Simulation summary

The (010) surface of Cr4Ni [Fmmm] (5.8 Å film) was studied in r2SCAN meta-GGA (remark: doubtful), where its net magnetic moment μ equals 0.03 μB per atom.

Within DD-r2SCANH, a P-for-Te substitution in Li$_8$N$_2$Te [I4$_1$md, #109] (1-in-4 replacement) (remark: doubtful) is found to have a net spin magnetic moment per cell of 0.500 μB and a largest local spin magnetic moment μ$_{spin}$ of 0.080 μB.

Y$_2$Ta$_2$C$_3$ [C2/m, #12] was studied in HSE12s, where its computed energy band gap equals 0.00 eV.

The (010) surface of SrZrSe3 [Pnma] (7.9 Å film) was studied in r2SCAN+D3(BJ), where its valence band maximum below the vacuum level equals 5.60 eV.

Within PBEsol+D3(BJ), a (100)-oriented surface of SrGaAlS$_4$ [P4/nbm, #125] (slab thickness = 11.0 Å) is found to have a valence band maximum below the vacuum level of 6.41 eV.

A Ta-for-Nb substitution (site 2 of 2) in Ti$_2$Si$_3$Nb$_2$C$_7$ [Cm, #8] (1-in-6 replacement) was studied in PET-OMAD-S (machine-learned potential), where its energy of substitution equals -0.19 eV.

Within r2SCAN meta-GGA, a Pb-for-Zr substitution (site 2 of 2) in SrHfZr$_2$N$_4$ [R3m, #160] (1-in-8 replacement) (remark: doubtful) is found to have a near-Fermi-level density of states (DOS, window half-width ≈ 0.4 eV) of 0.225 states/eV per atom.

Within r2SCAN meta-GGA, AuGaSe$_2$ [Pna2$_1$, #33] is found to have a computed energy band gap of 1.61 eV.

Ga substituting for Ge in Sn2GeSi9 [P3m1] (1 in 4) was studied in r2SCAN meta-GGA, where its lattice parameter a equals 3.956 Å, its lattice parameter c equals 19.89 Å, its average bond length at the dopant site (4 nearest neighbors) equals 2.495 Å and its ΔV$_{atom}$/V$_{atom}$ equals -0.119 %.

Within GGA-PBEsol, a (10-11) film of ZrGe2O6 (about 12 Å thick (on the ordered crystal's own axes), with S for the outermost O) is found to have a computed energy band gap of 2.48 eV.

A (100)-oriented surface of Pd$_7$Au$_3$ [C2/m, #12] (slab thickness = 14.0 Å) was studied in r2SCAN meta-GGA, where its average distance from each atom to its closest neighbor equals 2.763 Å, its film thickness measured between the outermost atomic centers equals 12.62 Å and its min. internuclear distance equals 2.722 Å.

Within GGA-PBEsol, Sb substituting for Ca in RbCaH2F [P4/mmm] (1 in 6) (remark: doubtful: it relaxed to a cell whose proportions differ from the given one's by over 8%) is found to have an energy of substitution of 4.40 eV.

Neutral antisite Al on the Ru sublattice (next to 6 Al, 6 Ru and 2 Ta) in TaRu$_5$Al$_4$ [P-1, #2] (30-site supercell) was studied in r2SCAN+SOC, where its near-Fermi-level density of states (DOS, window half-width ≈ 0.4 eV) equals 0.387 states/eV per atom.

Within HSE06 hybrid DFT, LaNi3Cu2 [P6/mmm] is found to have a near-Fermi-level density of states (DOS, window half-width ≈ 0.4 eV) of 0.347 states/eV per atom.

A Mg-for-Ge substitution (site 1 of 2) in GeS$_2$ (germanium disulfide) [Fdd2, #43] (1-in-12 replacement) was studied in r2SCAN meta-GGA, where its energy of substitution equals 0.68 eV.

Within HSE06 hybrid DFT, a (100)-oriented surface of PdCu$_5$ [Cmmm, #65] (slab thickness = 3.7 Å) is found to have a near-Fermi-level density of states (DOS, window half-width ≈ 0.2 eV) of 0.234 states/eV per atom.

Within r2SCAN+D3(BJ), a (110)-oriented surface of RbScO$_2$ [I-42d, #122] (slab thickness = 4.2 Å) is found to have a computed minimum direct band gap of 3.039 eV.

Within r2SCAN meta-GGA, Li$_6$Ta$_6$O$_{17}$N [P1, #1] is found to have a largest local spin magnetic moment μ$_{spin}$ of 0.662 μB.

A (0001)-oriented surface of PdCu$_3$ [P6$_3$/mmc, #194] (slab thickness = 8.4 Å) was studied in HISS, where its E$_{vac}$ − E$_F$ equals 4.75 eV.

Within mBEEF, LaLu3O4Bi4S8 [I4mm] (remark: doubtful: it includes the strain energy of another functional's geometry) is found to have a ΔE$_{mix}$ vs. P4/nmm LuOBiS$_2$ and P4/nmm LaOBiS$_2$ of 4.822 meV per atom.

Mo substituting for Ag in Ag2CdGeS4 [Pmn21] (1 in 8) was studied in HSE06 hybrid DFT, where its computed maximum gap around the Fermi energy equals 0.942 eV, its computed electronic gap between occupied and empty levels equals 0.942 eV, its net spin magnetic moment per cell equals 1 μB and its largest local spin magnetic moment μ$_{spin}$ equals 0.587 μB. In experiments on undoped Ag2CdGeS4 (orthorhombic, Pna2_1, Pna21), the band gap is 2.32 eV.

A neutral B interstitial in CoAl$_3$ [Cmcm, #63] (24-site supercell, μ_Al at the Al-rich limit) was studied in r2SCAN meta-GGA, where its E$_{form}$ equals 2.36 eV.

A (110)-oriented surface of Ag$_3$CuAl$_2$ [P4mm, #99] (slab thickness = 6.4 Å) was studied in r2SCAN meta-GGA, where its average distance from each atom to its closest neighbor equals 2.627 Å, its film thickness measured between the outermost atomic centers equals 4.454 Å and its min. internuclear distance equals 2.435 Å.

Within r2SCAN meta-GGA, a Ti-for-Nb substitution in NbPt$_6$In [P4/mmm, #123] (1-in-4 replacement) is found to have an energy of substitution of -1.01 eV.